We ran optB88-vdW on trigonal ordered MoSe1.5Te0.5 (No. 156) (-1.5% axial strain in the [11-20] direction) and found that its E(ε) − E(0) is 2.319 meV per atom and its uniaxial tensile stress (negative in compression) is -2.202 GPa.

We ran optB88-vdW on antifluorite Mg2Sn (+4.5% shear, axes [001] and [110]) (remark: doubtful: differences from other cells or methods may come from unequal k-meshes, smearings or other settings) and found that its E(ε) − E(0) is 5.872 meV per atom.

We ran MACE-MPA-0+D3(BJ) (machine-learned potential) on trigonal ordered Ge0.25Si0.75O2 (No. 150) ((0001) biaxial strain, ε = -1%) and found that its E(ε) − E(0) is 0.728 meV per atom and its average in-plane stress (tensile positive) is -0.736 GPa.

We ran PET-MAD-S 1.6 (machine-learned potential) on monoclinic Ag3AuCu2Sn2 (No. 6) ((010) biaxial strain, ε = +1.5%) and found that its E(ε) − E(0) is 1.815 meV per atom and its average in-plane stress (tensile positive) is 1.115 GPa.

We ran MACE-MPA-0 (machine-learned potential) on tetragonal FeCo6Pt7 (No. 123) ((001) biaxial strain, ε = -1.5%) and found that its E(ε) − E(0) is 6.542 meV per atom and its average in-plane stress (tensile positive) is -5.417 GPa.

When Ga2Al2PAs3 (P-4m2) (-1% biaxial strain in the (001) plane) is calculated with GFN1-xTB (tight binding), the E(ε) − E(0) is 1.282 meV per atom and the average in-plane stress (tensile positive) is -0.926 GPa.

When hexagonal NaBa3N (No. 194) ((10-10) biaxial strain, ε = -1%) is calculated with PET-OMat-S (machine-learned potential), the E(ε) − E(0) is 0.671 meV per atom and the average in-plane stress (tensile positive) is -0.255 GPa.

When HfSiO4 (I41/amd) (+4.5% shear strain between [110] and [001]) is calculated with PET-OMAD-S (machine-learned potential), the E(ε) − E(0) is 7.297 meV per atom and the shear stress τ is 4.853 GPa.

We ran Stillinger-Weber (force field) on a sheet of ordered W0.5Mo0.5Se2 (both in-plane lattice constants changed by -2%) and found that its E(ε) − E(0) is 11.85 meV per atom and its mean in-plane 2D stress (positive = tensile) is -3.149 N/m.

When tetragonal Ru4Pt2NiAl7 (No. 99) (-2.4% uniaxial deformation along [110], cell otherwise fixed) is calculated with MACE-MPA-0 (machine-learned potential), the E(ε) − E(0) is 8.625 meV per atom and the uniaxial tensile stress (negative in compression) is -8.751 GPa.

When tetragonal ordered Hf0.25Zr0.75O2 (No. 115) (biaxially strained by +1.6% in the (001) plane, cell otherwise fixed) is calculated with PBE, the E(ε) − E(0) is 9.541 meV per atom and the average in-plane stress (tensile positive) is 8.403 GPa.

We ran MACE-MPA-0 (machine-learned potential) on MgSiO3 ilmenite ((0001) biaxial strain, ε = -1.5%) and found that its E(ε) − E(0) is 6.803 meV per atom and its average in-plane stress (tensile positive) is -8.221 GPa.

When monoclinic ordered HfSSe0.5Te0.5 (No. 6) (-1.5% axial strain in the [010] direction) is calculated with PBE+D3(BJ), the E(ε) − E(0) is 1.814 meV per atom and the uniaxial tensile stress (negative in compression) is -1.435 GPa.

When monoclinic Al12As9SbP2 (No. 6) ((010) biaxial strain, ε = +2.4%) is calculated with r²SCAN (remark: doubtful: it includes the strain energy of another functional's geometry), the E(ε) − E(0) is 21.94 meV per atom.

When rhombohedral Au4InBi (No. 146) ((0001) biaxial strain, ε = -4.5%) is calculated with PBEsol (remark: doubtful), the E(ε) − E(0) is 42.69 meV per atom.

We ran LAK on trigonal Sn3S4Se2 (No. 156) ((0001) biaxial strain, ε = +3.6%) (remark: doubtful: it includes the strain energy of another functional's geometry) and found that its E(ε) − E(0) is 11.44 meV per atom.

We ran PET-OMat-S (machine-learned potential) on InGa3P3Sb (Pmm2) (-2.4% uniaxial strain along [100]) and found that its E(ε) − E(0) is 3.288 meV per atom and its uniaxial tensile stress (negative in compression) is -1.812 GPa.

When cubic MnGa4 (No. 229) ((001) biaxial strain, ε = +1.2%) is calculated with PET-OMat-S (machine-learned potential), the E(ε) − E(0) is 2.444 meV per atom and the average in-plane stress (tensile positive) is 1.840 GPa.

When Mo2N (I41/amd) (+2% uniaxial strain along [001], other dimensions held) is calculated with LDA (remark: doubtful), the E(ε) − E(0) is 5.913 meV per atom.

When tetragonal ordered Ge0.5Si0.5O2 (No. 113) (+1% axial strain in the [001] direction) is calculated with PBEsol, the E(ε) − E(0) is 1.275 meV per atom and the uniaxial tensile stress (negative in compression) is 4.902 GPa.

When rhombohedral ordered AlAs0.5Sb0.5 (No. 160) ((10-10) biaxial strain, ε = +2.4%) is calculated with LDA, the E(ε) − E(0) is 10.97 meV per atom and the average in-plane stress (tensile positive) is 2.892 GPa.

When orthorhombic ordered W0.5Mo0.5Si2 (No. 67) ((010) biaxial strain, ε = +1%) is calculated with CHGNet 0.3.0 (machine-learned potential), the E(ε) − E(0) is 1.399 meV per atom and the average in-plane stress (tensile positive) is 1.714 GPa.

We ran PET-OMAD-S (machine-learned potential) on monoclinic Hf2TiN3 (No. 12) (+3.6% uniaxial deformation along [001], cell otherwise fixed) and found that its E(ε) − E(0) is 17.72 meV per atom and its uniaxial tensile stress (negative in compression) is 13.99 GPa.

We ran MACE-MPA-0 (machine-learned potential) on LiInSeTe (I212121) (+1.5% biaxial strain in the (001) plane, other dimensions held) and found that its E(ε) − E(0) is 2.324 meV per atom and its average in-plane stress (tensile positive) is 0.793 GPa.